Simulation summary

tetragonal Pd2AgAu in I4/mmm by r2SCAN → closest Pd–Ag contact distance 2.83 angstrom, closest Pd–Au contact distance 2.83 angstrom